Compound	Space group	observed	Method	Result
BeLuTlF<sub>6</sub>	P2<sub>1</sub>/m	-	r²SCAN shifted to the HSE06 gap	n<sub>∞</sub> 1.65; high-frequency dielectric constant ε<sub>∞</sub> 2.71; optical constant n at 589 nm 1.66; long-wavelength birefringence 0.017; 589 nm birefringence 0.018; constringence 51
Dy2S3	Pnma	Dy2S3 (γ, Th3P4-defect structure, I-43d): electronic permittivity 7.8	r²SCAN shifted to the HSE06 gap	n<sub>∞</sub> 2.66; high-frequency dielectric constant ε<sub>∞</sub> 7.08; optical constant n at 589 nm 2.95; long-wavelength birefringence 0.060; 589 nm birefringence 0.117; direct absorption edge (α = 1 μm⁻¹) 2.05 eV
Na2HoWO4(PO4)	Ibca	-	r²SCAN shifted to the HSE06 gap	n<sub>∞</sub> 1.70; high-frequency dielectric constant ε<sub>∞</sub> 2.91; optical constant n at 589 nm 1.73; long-wavelength birefringence 0.040; 589 nm birefringence 0.042; constringence 48
AlTe (aluminium monotelluride)	R3m	-	r²SCAN+rVV10 shifted to the HSE06 gap	n<sub>∞</sub> 2.75; high-frequency dielectric constant ε<sub>∞</sub> 7.56; optical constant n at 589 nm 3.05; long-wavelength birefringence 0.170; 589 nm birefringence 0.186; direct absorption edge (α = 1 μm⁻¹) 2.77 eV